Computed values

GGA-PBEsol gives TiTaCu2 intermetallic in Fm-3m, cubic a DOS within ~0.2 eV of EF of 1.236 states/eV per atom, an avg. Fermi velocity vF of 2.035 10⁵ m/s, a VRH shear modulus G of 28.53 GPa, a Hill-averaged Young's modulus of 81.26 GPa, an elastic constant C11 of 189.7 GPa and an elastic constant C12 of 172.9 GPa. GGA-PBEsol predicts that AgAlSiS4 in I-4 has a directionally averaged long-wavelength refractive index of 2.470 and an optical anisotropy Δn (ne − no) of -0.067.